## rhombohedral InZn$_{3}$NS$_{3}$ (R3m)
r2SCAN+rVV10 results
shear modulus G: 38 GPa
Young's modulus: 101 GPa

## rhombohedral IrRhTiHfLi$_{2}$GeSi (R3m)
DFT-r2SCAN results
bulk elastic modulus: 163 GPa